DFT results

formula  functional  remark  result
interstitial H in amorphous In-W oxide (In:W = 5:1)  HSE06 + transition-state theory with r²SCAN prefactors  a learned potential made the glass; the activation energy is too high, to judge by measurements on In-Ga-Zn oxides  standard deviation over samples of E$_{a}$ for defect diffusion, charge state +1, T from 100 to 400 °C 0.23 eV
H_i defect in amorphous In-Sn-Zn oxide, cation ratio In:Sn:Zn = 3:1:2  HSE06 + transition-state theory with r²SCAN prefactors  a learned potential made the glass; the activation energy is too high, to judge by measurements on In-Ga-Zn oxides  standard deviation over samples of E$_{a}$ for defect diffusion, charge state +1, T from 100 to 400 °C 0.07 eV
hydrogen interstitial (H_i) in amorphous In-W oxide with In:W = 14:1  DD-PBE0 + transition-state theory with r²SCAN prefactors  a learned potential made the glass; the activation energy is too high, to judge by measurements on In-Ga-Zn oxides  standard deviation over samples of E$_{a}$ for defect diffusion, charge state +1, T from 100 to 400 °C 0.19 eV
vacant O site in amorphous In–Zn oxide (In:Zn = 1:3)  HISS + transition-state theory with r²SCAN prefactors  a learned potential made the glass; not checked against measurements  standard deviation over samples of E$_{a}$ for defect diffusion, charge state +2, T from 100 to 400 °C 0.23 eV